First-principles data

[r2SCAN] Ba7Ir6O19 (C2/m, #12): formation energy per atom = -1.90 eV/atom
[r2SCAN] YZn0.767Mg0.233 (Pm-3m, #221), random solid solution: formation energy per atom = -0.31 eV/atom
[r2SCAN+rVV10] PdSiTe4 (C2/m, #12): formation energy per atom = -0.18 eV/atom
[r2SCAN] Cu2CdSnSeS3 (I-42m), random alloy: formation energy per atom = -0.51 eV/atom
[r2SCAN] La3Nb0.2Sb0.8O7 (Cmcm, #63), random solid solution: formation energy per atom = -3.24 eV/atom
[r2SCAN] La3Ni2P2N3 (I4/mmm, #139): formation energy per atom = -1.36 eV/atom
[r2SCAN] Gd3RuO7 (Cmc21, #36): formation energy per atom = -2.96 eV/atom
[r2SCAN+rVV10] BaFeB (P4/nmm, #129): formation energy per atom = -0.04 eV/atom
[r2SCAN] TlCu2S2 (I4/mmm, #139): formation energy per atom = -0.35 eV/atom
[r2SCAN+rVV10] BeGaI3 (Ama2, #40): formation energy per atom = -0.45 eV/atom
[r2SCAN+rVV10] Mo0.85Pt0.15S2 (R3m), random alloy: formation energy per atom = -0.78 eV/atom
[r2SCAN] Ca19Ag8N7 (Fm-3m, #225): formation energy per atom = -0.61 eV/atom
[r2SCAN] YPt2Sn (P63/mmc): formation energy per atom = -1.08 eV/atom
[r2SCAN+rVV10] Hg2TeS (P-4m2): formation energy per atom = -0.15 eV/atom
[r2SCAN] WAl12 (Im-3): formation energy per atom = -0.07 eV/atom
[r2SCAN] Sr2MgOsO6 (I4/m): formation energy per atom = -2.47 eV/atom
[r2SCAN] Hf2O(PO4)2 (Cmce): formation energy per atom = -3.12 eV/atom
[r2SCAN] Ti0.25Al0.75B2 (P6/mmm, #191), random solid solution: formation energy per atom = -0.28 eV/atom
[r2SCAN] Sr4Ir0.75Pd0.25O6 (R-3c, #167), random solid solution: formation energy per atom = -2.49 eV/atom
[r2SCAN+rVV10] PtCrTe4 (P2/m): formation energy per atom = -0.40 eV/atom
[r2SCAN+rVV10] CaCo (R-3m, #166): formation energy per atom = 0.11 eV/atom
[r2SCAN] MgGe0.625Si0.375P2 (I-42d, #122), random solid solution: formation energy per atom = -0.45 eV/atom
[r2SCAN] Lu2Ru1.25Sn0.75O7 (Fd-3m, #227), random solid solution: formation energy per atom = -2.55 eV/atom
[r2SCAN] Cd0.357Mg0.643SiAs2 (I-42d), random alloy: formation energy per atom = -0.34 eV/atom
[r2SCAN+rVV10] ZrSnSe3S (Pmn21): formation energy per atom = -0.97 eV/atom
[r2SCAN+rVV10] Ge0.067Pb0.933Se (Fm-3m, #225), random solid solution: formation energy per atom = -0.63 eV/atom
[r2SCAN] Ni0.25Fe0.75Si (P213, #198), random solid solution: formation energy per atom = -0.33 eV/atom
[r2SCAN] Pt3Sb (I4/mmm, #139): formation energy per atom = -0.19 eV/atom
[r2SCAN] TCP (Ca3(PO4)2) (R-3m, #166): formation energy per atom = -3.12 eV/atom; vs lab value: Ca3(PO4)2 (β, R3c): formation enthalpy = -4120.8 kJ/mol (single crystal, 298 K)
[r2SCAN] hexagonal zirconium(II) oxide: formation energy per atom = -2.90 eV/atom
[r2SCAN+U] YV0.125Ti0.875O3 (Pnma, #62), random solid solution: formation energy per atom = -3.56 eV/atom
[r2SCAN] Mo0.75Cr0.25 (Im-3m, #229), random solid solution: formation energy per atom = 0.10 eV/atom